We ran HSE06+D3 on CO₂-III and found that its calculated band gap is 8.33 eV.
We ran DFT-PBEsol on orthorhombic NaAs₃O₄Br₂ (space group Amm2) (in the unit cell of NaSb₃O₄Br₂) and found that its calculated band gap is 0.88 eV.
We ran DFT-HSE06 on orthorhombic Sr₃Fe₂CuO₈ (space group Pmmm) and found that its calculated band gap is 0.00 eV.
We ran HISS on tetragonal ordered Ge₀.₅Sn₀.₅VC (space group I4̄m2) and found that its calculated band gap is 0.00 eV.